{"formula": "CaSnF6", "sg": "R-3", "case": "(01-12) surface, against: CdTe", "xc": "band alignment (HSE06, as a correction to r2SCAN)", "barrier height for electron injection from CdTe (HSE06) [eV]": 0.54, "valence-band discontinuity ΔE_v seen by holes from CdTe (HSE06 hybrid functional) [eV]": 6.09, "lower of the HSE06 electron and hole injection barriers from CdTe [eV]": 0.54}